DFT results

Formula; Space group; System; Theory; Remark; ¹⁷⁷Hf isotropic hyperfine parameter a_iso [MHz]; Axial part (A∥ − A_iso)/2 of the ¹⁷⁷Hf hyperfine tensor [MHz]
HfO2; Pca21; vacancy of O next to a vacancy of O, charge +1, spin 1/2, on the O site with 3 Hf at a mean 2.10 Å and the O site with 4 Hf at a mean 2.18 Å, about C1 symmetry, nucleus: Hf with 5 O at 2.01 to 2.20 Å, 3.92 Å from the atom with the most spin; DD-PBE0 on HSE06 geometries; "hardly checked against measurements for such a metal; the electron may be partly the host's own; the orbital term is left out, and may be large; the isotropic part lacks core polarization"; -30.6; 6.83